First-principles data

r2SCAN+U run on CrTiVO6 in Pc finished: volumetric mass density = 4.49 g cm⁻³, signed distance to the hull of all other phases (positive above) = 42 meV/atom
r²SCAN run on MgInAlS4 in I-4 finished: volumetric mass density = 2.96 g cm⁻³, signed distance to the hull of all other phases (positive above) = 27 meV/atom, E_coh = 3.98 eV atom⁻¹
r²SCAN run on SrAg3SF in I4/mmm, no spin finished: volumetric mass density = 6.94 g cm⁻³, Fermi-level density of states = 0.294 per eV per atom
r2SCAN+U run on Cs6Ni5O9(O2) in P-1 finished: volumetric mass density = 4.31 g cm⁻³, signed distance to the hull of all other phases (positive above) = 43 meV/atom
r²SCAN run on C1b MnPtSb finished: volumetric mass density = 10.30 g cm⁻³, signed distance to the hull of all other phases (positive above) = -40 meV/atom, E_coh = 4.43 eV atom⁻¹, Fermi-level density of states = 0.30 per eV per atom; vs measured: density 10.38 g/cm³ (C1b, slowly cooled from 850 C, ordered)
r²SCAN run on WFe7Al18Si4 in R3 finished: volumetric mass density = 4.65 g cm⁻³, E_coh = 4.21 eV atom⁻¹, Fermi-level density of states = 0.163 per eV per atom
r²SCAN run on MnAl6C5 in P2/c finished: volumetric mass density = 3.35 g cm⁻³, signed distance to the hull of all other phases (positive above) = 97 meV/atom, E_coh = 5.35 eV atom⁻¹
r²SCAN run on RbTeO3 in Cc finished: volumetric mass density = 4.78 g cm⁻³, E_coh = 3.68 eV atom⁻¹